At the an independent-particle absorption spectrum (r2SCAN, shifted to HSE06's gap) level, copper(II) metavanadate [P-1] (gap: HSE06, wavelength: 193, thickness: 500) shows a calculated absorption onset offset E<sub>onset</sub> − E<sub>g</sub> of 0.35 eV, a refractive index n (λ = 193 nm) of 2.46 and a 193 nm birefringence of 1.177.

According to an independent-particle absorption spectrum (r2SCAN+rVV10, shifted to HSE06's gap), diindium trioxide [Pnma] has a calculated absorption onset offset E<sub>onset</sub> − E<sub>g</sub> of 0.33 eV, a 589 nm birefringence of 0.134 and a refractive index n (λ = 589 nm) of 2.43. In the lab, In2O3 (cubic, Tl2O3 type, Ia-3) shows a refractive index of 2.08 (at 589.3 nm).

At the an independent-particle absorption spectrum (r2SCAN+rVV10, shifted to HSE06's gap) level, SrSn3Te4 [R-3m] shows a calculated absorption onset offset E<sub>onset</sub> − E<sub>g</sub> of 0.26 eV, a 589 nm birefringence of 1.062 and a refractive index n (λ = 589 nm) of 4.94.

According to an independent-particle absorption spectrum (r2SCAN, shifted to HSE06's gap), BGGS [P1] has a calculated absorption onset offset E<sub>onset</sub> − E<sub>g</sub> of 0.14 eV, a 589 nm birefringence of 0.061 and a refractive index n (λ = 589 nm) of 2.41.

According to an independent-particle absorption spectrum (r2SCAN, shifted to G0W0's gap), Mg<sub>3</sub>SeTe<sub>2</sub> [Cc] has a calculated absorption onset offset E<sub>onset</sub> − E<sub>g</sub> of 0.08 eV.

At the an independent-particle absorption spectrum (r2SCAN, shifted to HSE06's gap) level, CdNd<sub>2</sub>O<sub>2</sub>Se<sub>2</sub> [P4<sub>2</sub>/nmc] (remark: 4f levels left out) shows a calculated absorption onset offset E<sub>onset</sub> − E<sub>g</sub> of 0.04 eV, a 589 nm birefringence of 0.059 and a refractive index n (λ = 589 nm) of 2.54.

According to an independent-particle absorption spectrum (r2SCAN, shifted to HSE06's gap), zinc manganese oxide (ZnMnO<sub>3</sub>) [R-3] has a calculated absorption onset offset E<sub>onset</sub> − E<sub>g</sub> of 0.06 eV, a 589 nm birefringence of 0.110 and a refractive index n (λ = 589 nm) of 2.57.

According to an independent-particle absorption spectrum (r2SCAN+rVV10, shifted to HSE06's gap), K2AgRhBr6 [P-3m1] has a calculated absorption onset offset E<sub>onset</sub> − E<sub>g</sub> of 0.22 eV, a 589 nm birefringence of 0.030 and a refractive index n (λ = 589 nm) of 2.11.

According to an independent-particle absorption spectrum (r2SCAN, shifted to HSE06's gap), Al8SiO14 [Pmc21] has a calculated absorption onset offset E<sub>onset</sub> − E<sub>g</sub> of 1.33 eV, a 589 nm birefringence of 0.005 and a refractive index n (λ = 589 nm) of 1.61.

According to an independent-particle absorption spectrum (r2SCAN, shifted to HSE06's gap), CuNbO3 [C2/m] has a calculated absorption onset offset E<sub>onset</sub> − E<sub>g</sub> of 0.03 eV, a 589 nm birefringence of 0.287 and a refractive index n (λ = 589 nm) of 2.63.

According to an independent-particle absorption spectrum (r2SCAN+rVV10, shifted to HSE06's gap), InSTe [P2<sub>1</sub>/c] has a calculated absorption onset offset E<sub>onset</sub> − E<sub>g</sub> of 0.61 eV, a 589 nm birefringence of 1.834 and a refractive index n (λ = 589 nm) of 4.51.

At the an independent-particle absorption spectrum (r2SCAN, shifted to HSE06's gap) level, willemite-type zinc orthogermanate (gap: own, wavelength: 589, thickness: 500) shows a calculated absorption onset offset E<sub>onset</sub> − E<sub>g</sub> of 0.07 eV, a refractive index n (λ = 589 nm) of 1.77 and a 589 nm birefringence of 0.024. In the lab, it shows a refractive index of 1.769 (at 589 nm, middle principal value).

At the an independent-particle absorption spectrum (r2SCAN, shifted to HSE06's gap) level, calcium bismuth tantalum oxide (CaBiTaO<sub>5</sub>) [P2<sub>1</sub>] (gap: HSE06, wavelength: 589, thickness: 500) shows a calculated absorption onset offset E<sub>onset</sub> − E<sub>g</sub> of 0.11 eV, a refractive index n (λ = 589 nm) of 2.21 and a 589 nm birefringence of 0.106.

According to an independent-particle absorption spectrum (r2SCAN, shifted to HSE06's gap), Ca<sub>4</sub>O<sub>20</sub>Si<sub>4</sub>Sn<sub>3</sub>Ti [P-1] (gap: HSE06, wavelength: 589, thickness: 500) has a calculated absorption onset offset E<sub>onset</sub> − E<sub>g</sub> of 0.32 eV, a refractive index n (λ = 589 nm) of 1.80 and a 589 nm birefringence of 0.056.

According to an independent-particle absorption spectrum (r2SCAN, shifted to HSE06's gap), Hf<sub>2</sub>O<sub>5</sub>S<sub>2</sub>Y<sub>2</sub> [I4/mmm] has a calculated absorption onset offset E<sub>onset</sub> − E<sub>g</sub> of 0.23 eV, a 589 nm birefringence of 0.006 and a refractive index n (λ = 589 nm) of 2.24.

At the an independent-particle absorption spectrum (r2SCAN+rVV10, shifted to HSE06's gap) level, Al<sub>2</sub>Cu<sub>2</sub>SeTe<sub>3</sub> [C2] shows a calculated absorption onset offset E<sub>onset</sub> − E<sub>g</sub> of 0.15 eV, a 589 nm birefringence of 0.045 and a refractive index n (λ = 589 nm) of 3.10.